Computed values

Cd₈S₂Se₅Te (No. 8), neutral Te-on-Se antisite defect (site 5 of 5), 32-site supercell by hybrid DFT (HSE06) -> average outward displacement of the defect's nearest neighbors 0.119 Å, largest displacement of a host atom 0.171 Å
Hf₂ZrS₂Se₄ (No. 12) by r2SCAN+D3(BJ) -> average volume per atom 24.5 Å3/atom
Ca₂Cu₃Zn (No. 194) by MACE-MPA-0 (machine-learned potential) -> incompressibility 55 GPa
Fe₃CoNi₆ (010) (No. 11), 4.0 Å thick by r2SCAN+rVV10 -> E_vac − EF 5.02 eV
Y₂PtSi, (001) film, approximately 7 Å thick, indexed in the ordered unit cell, with Sc on the outermost Y sites by hybrid DFT (HSE06) -> theoretical bandgap 0.00 eV
delta-lithium aluminate (110), 5.5 Å thick by GW (G₀W₀@r2SCAN) (remark: doubtful) -> theoretical bandgap 7.01 eV
Si₈CGe₇ (No. 8), neutral Ge-on-Si antisite defect (site 3 of 6), relative to the pure elements, supercell of 32 atoms by DFT (PBEsol) -> E_form 0.12 eV
AgCuIn₂Se₄ (100) (No. 121), 8.9 Å thick by HSEsol (remark: doubtful: it includes the strain energy of another functional's geometry) -> surface energy σ 0.86 J/m^2